Calculated properties

| Formula | Symmetry | System | Functional | Remark | Result |
|---|---|---|---|---|---|
| IrPTe | P2_1/c | - | PBEsol | doubtful: two programs disagree under PBEsol | electron effective mass 0.78 m_e |
| Nb11V | Cmmm | - | HSE06 | - | volume 17 Å³/atom |
| MoSSe | - | two-dimensional structure | optB88-vdW | doubtful | electron affinity 4.7 eV |
| InPS2Se2 | P1 | - | evGW0@r²SCAN | - | theoretical smallest direct gap 3.362 eV |
| Sc4IrCu3 | P4/mmm | - | PBEsol | - | volume 16 Å³/atom |
| Mn3Fe2Co2 | R3m | -0.5% biaxial strain parallel to (0001) | HSE06 | - | volume 10 Å³/atom |
| Mn2GeAl | P4/mmm | - | HLE17 | - | density of states within about 0.2 eV of the Fermi level 0.700 states/eV per atom; mean Fermi velocity 3.275 10⁵ m/s; spin polarisation near the Fermi level -55.34 %; largest spin moment on one atom 3.070 μB |
| Zr2V2CN3 | Cmmm | - | r2SCAN | - | formation energy -1.3 eV/atom |
| As3NbO7 | C222_1 | - | HSE06 | - | theoretical smallest direct gap 1.215 eV |
| Al2W2O7 | C2/m | - | r2SCAN | - | volume 11 Å³/atom |
| Ca2V3O8 | C2/m | -0.75% biaxial strain parallel to (001) | LDA | - | magnetic moment 0.2 μB/atom |
| ordered Ti2Te2.5S0.5 | C2/m | - | PET-MAD-S 1.6 (machine-learned potential) | - | formation energy -1.0 eV/atom |
| TaPt2Pd | Pmmn | - | PBEsol+DMFT | - | largest lasting moment of a d shell in the paramagnet 0.005 μB; largest instantaneous moment of a d shell 0.787 μB; mass enhancement of the quasiparticles 1.012 |
| HfNb6C2N5 | Imm2 | at 16 GPa | HSE06 | - | theoretical band gap 0.0 eV |
| Ir7Ni2 | P-31m | - | LDA | - | density of states within about 0.2 eV of the Fermi level 1.275 states/eV per atom |
| SnGeBi4Se8 | - | two-dimensional structure, biaxial in-plane strain ε = +4% | HSEsol | doubtful: the run may have ended in a false, metastable or unconverged electronic or spin state | work function 6.1 eV |
| CaCoPdGe2 | I-4m2 | - | HSE06 | - | magnetic moment 0.3 μB/atom |
| ScBiO3 | Pm-3m | - | LDA | - | theoretical band gap 0.7 eV |
| HfZrSi4C6 | Cm | -1% biaxial strain parallel to (001) | PBEsol | - | electron effective mass 0.31 m_e |
| Cu3Au-type PtCu3 | - | +2% (110) biaxial strain, out-of-plane dimension fixed | TM | - | density of states within about 0.2 eV of the Fermi level 0.464 states/eV per atom |
| Cs2Li4WO6 | P-3m1 | - | PET-OMat-S (machine-learned potential) | - | volume 14 Å³/atom |
| Ti3TaCo4Cu4 | Pmm2 | - | MACE-MPA-0 (machine-learned potential) | - | lowest optical phonon at the zone centre (negative if imaginary) 67.29 cm⁻¹ |
| Al4B3N3As4 | R3m | - | vdW-DF-C09 | doubtful: it includes the strain energy of another functional's geometry | formation energy -0.3 eV/atom |
| Fr4K2ICl5 | P-3m1 | at 2 GPa | HSE06 | - | theoretical smallest direct gap 4.486 eV; hole mass (harmonic mean over directions) 1.556 m_e |
| La3AuN3 | P4/mmm | uniaxial ε_[100] = +2.25%, ε⊥ = 0 | PBEsol | - | density of states within about 0.2 eV of the Fermi level 0.272 states/eV per atom; energy relative to the unstrained cell 5.520 meV/atom; uniaxial stress, positive in tension 4.303 GPa |
| In4N3P | Cc | - | HSE06 | - | theoretical band gap 0.0 eV |
| MoIrCo5Al | Amm2 | - | PBEsol | - | volume 12 Å³/atom |
| alpha-V3S | - | - | AM05 | - | density of states within about 0.4 eV of the Fermi level 0.842 states/eV per atom |
| LiNbIrAl | P-42m | +1.6% (100) biaxial strain, out-of-plane dimension fixed | r²SCAN+SOC | - | theoretical band gap 0.0 eV |
| CuZnS2O8 | C2/m | +1.5% biaxial strain parallel to (001) | PBEsol | - | theoretical band gap 0.0 eV |
| FeGe2 | P4_2/mnm | - | r2SCAN | doubtful: the gap is so narrow that the bands may be inverted | electron effective mass 1.09 m_e |
| Ag2HgSiS2Te2 | Aem2 | - | HSE06 | - | onset of strong absorption (10 per μm) 2.473 eV; reflectance at 589 nm 27.33 %; refractive index at 589 nm 3.185; extinction coefficient at 589 nm 0.132; refractive index at 193 nm 2.135; extinction coefficient at 193 nm 1.721 |